DFT results

When the reaction HexSH → C6H13S* + H* (by S-H scission, opening one of the surface's Si-O bonds; HexSH = hexanethiol) on amorphous SiO2 with 4.1 OH/nm² (1.45 nm² cell, gas at 10 Pa) is calculated with transition-state theory on ωB97M-V//r²SCAN+rVV10 (remark: r2SCAN+rVV10 missed its lab check on sticking probabilities; a lower path may exist; one patch of a glass that a learned potential made; the saddle covers only part of the step; the slab has a lower form; with estimated vibrations), the log10 k_fwd (k_fwd in s⁻¹, adsorbed reactant) at 250 °C is -5.5.